Computed values

Pb$_3$ZnS$_4$ (R$\bar{3}$m) (under 6 GPa) was studied in r2SCAN meta-GGA (remark: doubtful: so small a gap may close between the k-points), where its calculated band gap equals 0.0 eV. Within GGA-PBE, NaCuAl$_2$O$_4$ (P$\bar{6}$m2) is found to have a calculated band gap of 0.0 eV.